DFT results

HSE06 ΔSCF on r2SCAN+rVV10 geometries predicts that a surface Zr atom (bonded to 6 O, and to O of the adsorbate; 1.1 Å below the adsorbate-free surface's top heavy atom) beside reacted acetic acid (split into C2H3O2 (on Zr) and H (on O)) on hydroxylated monoclinic ZrO2(001) surface (7.5 bridging OH/nm²) (θ = 0.93 nm⁻²) (remark: its lab check passed, but had no case like this; its calibration, in a metal, may not carry over; other products may be lower; less sure for a transition metal in a compound) has a Zr 3d5/2 core ionization energy (relative to the vacuum level of the surface with no adsorbate, calibrated using one experimental peak) of 187.05 eV.